Calculated properties

CuKPRb in P21/m by LDA (remark: doubtful) => hole conductivity effective mass (directional harmonic mean) 2.331 m_e
C8H10N2 in P21/c, at 8 GPa by optB88-vdW => hole conductivity effective mass (directional harmonic mean) 1.276 m_e
zinc metasilicate in R32, -1.5% biaxial strain in the (0001) plane by PBEsol+D3 (remark: doubtful) => hole conductivity effective mass (directional harmonic mean) 1.266 m_e
AsGa3In3Sb5 in Pm by r²SCAN+D3(BJ) (remark: doubtful: the gap is so narrow that the bands may be inverted) => hole conductivity effective mass (directional harmonic mean) 0.057 m_e
BaClS in C2/m by r2SCAN (remark: doubtful) => hole conductivity effective mass (directional harmonic mean) 3.594 m_e
In2N6Sc3Y in Amm2, -2.4% biaxial strain in the (001) plane by AM05 (remark: doubtful) => hole conductivity effective mass (directional harmonic mean) 0.634 m_e
Ag2CoSnS4 in I-4 by mBEEF => hole conductivity effective mass (directional harmonic mean) 0.868 m_e, largest on-site spin moment 2.245 μB
Cd2O8SiSn2 in C2/m by r2SCAN (remark: doubtful) => hole conductivity effective mass (directional harmonic mean) 1.722 m_e
C10H6F6N2O2 in P-1 by rVV10 (remark: doubtful) => hole conductivity effective mass (directional harmonic mean) 6.627 m_e
H4MgNa2 in I4/mmm by optB86b-vdW (remark: doubtful) => hole conductivity effective mass (directional harmonic mean) 1.046 m_e
F5HfK2NaO in I4mm by r2SCAN => hole conductivity effective mass (directional harmonic mean) 3.687 m_e
Cd2HgMg2Te5 in Cm, +1% biaxial strain in the (001) plane by PBEsol => hole conductivity effective mass (directional harmonic mean) 0.237 m_e, strain energy 0.931 meV atom⁻¹, mean in-plane stress σ∥ (positive = tensile) 0.467 GPa
Al2B4As3PSb2 in Cm, -3% uniaxial strain along [010] by r2SCAN => hole conductivity effective mass (directional harmonic mean) 0.263 m_e, strain energy 9.999 meV atom⁻¹, stress along the uniaxial loading direction (positive for tension) -6.112 GPa
Hg2S3Se3Zn4 in P3m1 by r2SCAN => hole conductivity effective mass (directional harmonic mean) 0.301 m_e
Ba4O10Ti3 in I4/mmm by PBEsol => hole conductivity effective mass (directional harmonic mean) 1.619 m_e
LaSc3O6 in Imm2, +0.5% biaxial strain in the (010) plane by r2SCAN => hole conductivity effective mass (directional harmonic mean) 1.140 m_e, strain energy 0.562 meV atom⁻¹, mean in-plane stress σ∥ (positive = tensile) 1.679 GPa
C5H5NO3S in P21/c, at 4 GPa by HSE06+D3(BJ) (remark: doubtful) => hole conductivity effective mass (directional harmonic mean) 3.730 m_e
ClHNa2 in P4/mmm by LDA => hole conductivity effective mass (directional harmonic mean) 1.134 m_e, arithmetic mean of the Voigt and Reuss shear moduli 18.29 GPa, Hill Young's modulus EH 45.24 GPa, stiffness matrix element C11 53.50 GPa, stiffness matrix element C12 22.40 GPa
C12H14Cl4N4O2Pt in P-1, at 3 GPa by HSE06+D3(BJ) (remark: doubtful) => hole conductivity effective mass (directional harmonic mean) 4.393 m_e
Bi2CdS4 in R-3m, +1.5% uniaxial strain along [1-100] by rev-vdW-DF2 => hole conductivity effective mass (directional harmonic mean) 0.877 m_e, strain energy 1.129 meV atom⁻¹, stress along the uniaxial loading direction (positive for tension) 1.036 GPa
xenon in Fm-3m by LDA => hole conductivity effective mass (directional harmonic mean) 1.007 m_e, arithmetic mean of the Voigt and Reuss shear moduli 3.17 GPa, Hill Young's modulus EH 8.14 GPa, stiffness matrix element C11 8.82 GPa, stiffness matrix element C12 4.93 GPa
C12H10Br2CdN2O4 in P-1 by LDA => hole conductivity effective mass (directional harmonic mean) 1.183 m_e
Al2MgSe4 in Ima2, C2 order by WC => hole conductivity effective mass (directional harmonic mean) 0.813 m_e
AgCd2GaS4 in Pmn21, -4.5% biaxial strain in the (001) plane by GLLB-SC => hole conductivity effective mass (directional harmonic mean) 0.518 m_e